Computed values

According to PBEsol (partly with r2SCAN force constants) + T-matrix and Boltzmann transport, interstitial Ni in wurtzite GaN (P63mc) (charge +2, 2 unpaired electrons, no free-carrier scattering, 1e20 defects/cm³) (remark: the same calculation in r2SCAN missed its lab check on dopants that give free carriers; the defect's scattering is probably a little low; leaves out scattering by the defect's spin or reorientation) has a mean phonon-defect scattering rate (1 THz) of 0.083 ns⁻¹, a mean phonon-defect scattering rate (1.5 THz) of 0.52 ns⁻¹, a mean phonon-defect scattering rate (2 THz) of 2.3 ns⁻¹, a mean phonon-defect scattering rate (3 THz) of 58 ns⁻¹, a mean phonon-defect scattering rate (4 THz) of 110 ns⁻¹ and a mean phonon-defect scattering rate (6 THz) of 90 ns⁻¹.
At the LDA on r2SCAN+rVV10 geometries level, a free-standing (011) film of 8 cation layers cut from monoclinic (P21/c) ZrO2 (with 1 HCl taken up on each face per 38 Å² cell) (remark: not checked against measurements; sensitive to the arrangement of H) shows a magnitude of the difference between its faces' vacuum levels of 0.00 eV.
At the HSE06 level, an oxygen–silicon divacancy (Vac_O–Vac_Si) in quartz (O2Si) (P3221, No. 154) (charge -1, spin 1/2, about C1 symmetry, nucleus: O with 2 Si at 1.60 to 1.65 Å, 5.05 Å from the atom with the most spin) shows an isotropic ¹⁷O hyperfine coupling a of -12.7 MHz, an axial ¹⁷O hyperfine coupling b (A∥ = a + 2b) of -3.48 MHz, a quadrupole coupling eQVzz/h of ¹⁷O of -5.99 MHz, a field-gradient asymmetry η of 0.05, a net spin on the atom (in its Voronoi cell) of 0.018 electrons and a net s spin on the atom (in its PAW sphere) of 0.002 electrons.
At the HSE06 on r2SCAN+rVV10 geometries level, Y in place of Hf at the 180° domain wall on (100) in polar orthorhombic (Pca21) HfO2 (with the tetragonal pattern kept and the polar layers in register, charge -1, defect at (0, 0, 0) of the non-polar parent's cell, one defect per 51 Å² of wall, wall moving with oxygen staying in its cation tetrahedron) (remark: not checked against measurements; depends on the cell's width) shows a barrier for the same area of wall without the defect of 0.337 eV.
At the transition-state theory on PBEsol level, a single W adatom on Al(111) (remark: the same calculation in r2SCAN+rVV10 missed its lab check on barriers; functionals disagree on its spin; the prefactor is assumed, and may be tenfold off) shows a rate per path of exchange with a surface atom (25 °C) of 7.3e+10 s⁻¹ and a rate per path of exchange with a surface atom (100 °C) of 2.2e+11 s⁻¹.
At the rev-vdW-DF2//r2SCAN+rVV10 level, the etch step *Ga + *OH + HF(g) + H2O(g) → *Ga-F + H2O(g) + H2O(g) (HF turning OH into H2O, with H2O as the proton's relay) on GaAs(110), with one OH on each top Ga and one H on each top As (simulation cell with a 1.35 nm² cross-section parallel to the surface) (remark: not checked against measurements; a better way to the gas may need less; the surface is metastable, as it has a lower form) shows a desorption energy of both gaseous products of 1.32 eV.
At the r2SCAN+rVV10 level, the reaction CH3* + H* → CH4(g) (recombinative desorption) at two neighbouring top atoms (Ga-CH3 and Ga-H) on H-precovered In0.25Ga0.75N(0001), reaction site excepted (θ(H) = 3/4, in-plane cell area 1.11 nm²) (remark: one random arrangement of the alloy) shows a zero-point correction to the activation barrier of -0.08 eV and a zero-point correction to the reaction energy (to the separated products) of 0.00 eV.
According to harmonic transition-state theory on rev-vdW-DF2, cleavage of hydrogen from surface-bound AlH(CH3)2Cl, with Al(CH3)2Cl and H both staying adsorbed, on RuAl(100) terminated by aluminum (remark: this method missed its lab check on barriers) has a log10 of the forward rate constant in s⁻¹ (200 °C) of 6.2, a log10 of the forward rate constant in s⁻¹ (300 °C) of 7.4, a log10 of the forward rate constant in s⁻¹ (400 °C) of 8.2 and a log10 of the backward rate constant in s⁻¹ (300 °C, per site at unit coverages) of 10.1.
At the r2SCAN ΔSCF on r2SCAN+rVV10 geometries level, a surface Ga atom (bonded to 4 O, and to N of the adsorbate; 0.6 Å below the adsorbate-free surface's top heavy atom) beside intact adsorbed Ta(NMe2)5 on a-InGaZnO4 (6.9 OH/nm²) (coverage = 0.86/nm2) (remark: its lab check passed, but had no case like this; one small patch, and a learned potential made the glass; the surface is metastable, as it has a lower form; its calibration, in a metal, may not carry over; at best metastable, as a reacted form is lower) shows a core-level Ga 2p3/2 binding energy (from the vacuum level of the adsorbate-free surface, calibrated to one measured line) of 1121.85 eV.
At the r2SCAN+rVV10 level, the reaction GeH4(g) → GeH3* + H* (dissociative adsorption) at the two atoms of one dimer (bare Ge and bare Ge) on clean Ge(001)-2x1 with its in-plane lattice constant changed by +1.5% (cell cross-section 2.64 nm² parallel to the surface) (remark: this method missed its lab check on barriers) shows an activation barrier (from the adsorbed state) of 0.58 eV, a transition-state energy (relative to the separated reactants) of 0.18 eV, a reverse barrier of 1.86 eV and an overall barrier (largest rise from any state to a later one) of 0.58 eV.
According to HSE06, interstitial O in amorphous In-Ga-Zn oxide (In:Ga:Zn = 2:3:1) (at a site where it rests at charge 0 as a peroxide ion, with O bonded to Ga at 1.97 Å, In at 2.33 Å, In at 2.58 Å, and O bonded to In at 2.29 Å, In at 2.43 Å, Fermi level at the conduction band minimum, against ½O2) (remark: a learned potential made the glass; not checked against measurements, and a related check on crystals missed; a single hole may be bound too weakly; one site in one model) has a formation energy (charge -1) of 0.05 eV.
At the r2SCAN+rVV10//rev-vdW-DF2 level, the CHCHCHO + O → CCHCHO + OH reaction with all species adsorbed on Cu(111) (remark: not checked against measurements) shows a reaction energy (each species adsorbed separately) of -0.21 eV.
At the r2SCAN ΔSCF on r2SCAN+rVV10 geometries level, an F atom (in F2N; bonded to N; one of 2 alike) of reacted NF3 (split into F2N (on Ge) and F (on Si)) on Si0.5Ge0.5(100)-(2×1), with one H on each dimer atom (coverage 0.82 per nm²) (remark: one random arrangement of the alloy; other products may be lower; less sure, as electrons probably drifted into a level that the hole pulls down) shows a core-level F 1s binding energy (from the vacuum level of the adsorbate-free surface, calibrated to one measured line) of 690.40 eV.
At the rev-vdW-DF2 level, BHF2_ads on molybdenum (321) (remark: this method missed its lab check on binding energies) shows a harmonic free energy of adsorption at 10 Pa (200 °C) of 0.01 eV, a harmonic free energy of adsorption at 10 Pa (300 °C) of 0.26 eV and a harmonic free energy of adsorption at 10 Pa (400 °C) of 0.51 eV.
According to rev-vdW-DF2, adsorbed atomic H on Al/Ni-terminated, (110)-oriented NiAl predosed with O to a coverage of 8.5 × 10¹⁴ atoms/cm² (0.94 nm² of surface per periodic cell) has a shortest bond from adsorbate H to surface Ni of 1.69 Å and a shortest bond from adsorbate H to surface Al of 1.76 Å.
At the DLPNO-CCSD(T)/CBS//B3LYP-D4 plus ωB97M-V/SMD solvation level, the wet-etch reaction in which HF in water breaks the Si-Si bond of silicon modeled as a Si(OH)3-SiH3 cluster (1 further explicit water, etchant at 1 mol/L, associative path) (remark: this method missed its lab check) shows a Gibbs energy of the reactant complex relative to the separated reactants (25 °C) of 21.6 kJ/mol, a Gibbs energy of the first transition state relative to the separated reactants (Si-F forms and 2 H transfers, 25 °C) of 86.5 kJ/mol, a Gibbs energy of the intermediate relative to the separated reactants (adduct, 25 °C) of 20.5 kJ/mol, a Gibbs energy of the second transition state relative to the separated reactants (Si-Si breaks and H transfer, 25 °C) of 106.2 kJ/mol and a Gibbs energy of the product complex relative to the separated reactants (25 °C) of -114.5 kJ/mol.